Cr₂FeO₈Sr [No. 164], +1% axial strain in the [11-20] direction by mTASK => magnetization M 0.33 μB/atom
Al₁₀TiW [No. 149], biaxial ε∥ = +1.5%, (0001) plane by HSE06 (remark: doubtful) => magnetization M 0.10 μB/atom
Ni7Co [R-3m] by BEEF-vdW => magnetization M 0.72 μB/atom
Al₄Fe₂IrRh [No. 123], lattice fixed to that of Ti₄Fe₂IrRh by PBEsol => magnetization M 0.04 μB/atom
IrMn [No. 123], biaxial ε∥ = +1.5%, (001) plane by BEEF-vdW => magnetization M 0.00 μB/atom
Co₂Ir₆Ni [No. 69], lattice fixed to that of Co₂Pt₆Ni by PBEsol => magnetization M 0.37 μB/atom
La₄Ni₃O₁₀Pt [No. 2], biaxial ε∥ = -3%, (001) plane by HSEsol => magnetization M 0.22 μB/atom
Ag₂Si₂U [No. 129] by rVV10 => magnetization M 0.50 μB/atom
CoCrO₆Pr₂ [No. 148] by r2SCAN (remark: doubtful: the cell isn't fully relaxed) => magnetization M 1.01 μB/atom
Y2ScNi9 [R-3m], at 4.5 GPa by PBEsol => magnetization M 0.02 μB/atom
FeBi2 [I4/mcm], spins parallel by LDA => magnetization M 0.77 μB/atom
MgMn₃Ni₃Sc₅ [No. 44] by HSE12s => magnetization M 1.17 μB/atom
Fe₂MnNi₇Pd₂ [No. 25], biaxial ε∥ = -3%, (001) plane by vdW-DF => magnetization M 1.16 μB/atom
Hg₄MnSe₄Te [No. 82] by LDA => magnetization M 0.49 μB/atom
LaO₈RuSr₃Zn [No. 38] by PBEsol => magnetization M 0.21 μB/atom
Mn₅Ta [No. 189] by PBEsol => magnetization M 0.54 μB/atom